Calculated properties

Ga4ZnPt3Y2 [P-4m2, #115], neutral Ga vacancy defect (site 3 of 3), 30-atom cell, μi = μi(pure element) by PET-OMAD-S (machine-learned potential) (remark: doubtful: it relaxed to a cell whose proportions differ from the given one's by over 8%) → formation energy E_f 1.90 eV
Cu2O3 [Fdd2], (110) surface, 3.7 Å film by r2SCAN → electron affinity χ 6.55 eV
RhScSr3O6 [R-3c, #167], Ag replacing Sr, 1 out of 12 by DD-PBE0 → net spin magnetic moment per cell 1 μB, max. atomic spin moment ms 0.225 μB
MgGa2 [I4/mmm], In substituting for Mg, 1 in 9 by r2SCAN → substitutional energy 0.46 eV